DFT results

Formula; System; Theory; Formed H-Si bond length in the final state (FS) [Å]
otherwise H-covered Si(001)-2×1; "reaction C(CH3)3* → H* + CH2C(CH3)2(g) (β-hydride elimination; the group's β H atom goes to the Si atom that bore the alkyl) at the two atoms of one dimer (Si-C(CH3)3 and Si-H), 2.36 nm² cell"; r²SCAN+rVV10; 1.49